Crystal, Case, Method, Remark, q_Bader of the reacting N atom at the transition state [e], q_Bader of the reacting H atom at the transition state [e], q_Bader of the reacting Ru atom at the transition state [e], q_Bader of the reacting C atom at the transition state [e]
amorphous Si3N4 with 4.3 NH2 and 4.3 NH per nm², "reaction N-H* + Ru(tmm)(CO)3 → N-Ru(CO)3(tmm·H)* (Ru(tmm)(CO)3 = tricarbonyl(trimethylenemethane)ruthenium) at a full inhibitor layer of pinacolborane (bound by HBpin + H* → BC6H12O2* + H2; 1.7 per nm²), less one molecule per cell,, 1.16 nm² cell", r2SCAN+rVV10, one patch of a glass that a learned potential made; the slab has a lower form, -1.56, 0.40, 0.93, -0.11